{"compound": "MgMn2(PO4)2", "space_group": "P-1", "method": "r2SCAN+U", "E_f [eV per atom]": -2.57}
{"compound": "V-Ni-Ga compound VNi₃Ga₂", "space_group": "P4/mmm, no. 123", "method": "r2SCAN meta-GGA", "mean imaginary dielectric constant ε₂ due to interband transitions at wavelengths of 800 to 2500 nm": 38}
{"compound": "CLa₃S₂", "space_group": "Fddd, no. 70", "method": "r2SCAN meta-GGA", "mean atomic volume [Å^3/atom]": 24.2}
{"compound": "Pr₂Rh₃Si (praseodymium rhodium silicide)", "space_group": "R3̄m, no. 166", "method": "r2SCAN meta-GGA", "shear modulus G [GPa]": 45.3, "E [GPa]": 123, "transverse contraction ratio": 0.36, "theoretical density [g cm⁻³]": 9.33, "bulk modulus −V(∂P/∂V) [GPa]": 141, "Ranganathan–Ostoja-Starzewski anisotropy index": 2.4}
{"compound": "TlSr₂RuO₆ (thallium strontium ruthenium oxide)", "space_group": "C2/m, no. 12", "method": "r2SCAN meta-GGA", "n(O 2p) per atom summed over filled states": 5.0, "barycentre of the filled part of the O 2p band referenced to the valence band edge E_v [eV]": -2.52}
{"compound": "V-Ru-Ir compound V₅Ru₂Ir", "space_group": "I4/mmm, no. 139", "method": "r2SCAN meta-GGA", "mean imaginary dielectric constant ε₂ due to interband transitions at wavelengths of 800 to 2500 nm": 43}
{"compound": "Hf6PdC4", "space_group": "Cmcm", "method": "r2SCAN meta-GGA", "zz component of the Pd electric-field-gradient tensor in its principal axis system [×10²¹ V/m²]": -15.0, "η of the EFG at Pd": 0.34, "magnitude of C_Q(Pd) [MHz]": 240, "highest zero-field quadrupole resonance frequency of the Pd nuclei [MHz]": 70.4}
{"compound": "C₁₀H₁₁F₄N₃O₆", "space_group": "C2, no. 5", "method": "r2SCAN+rVV10", "energy separation between the two highest valence bands [eV]": 0.01}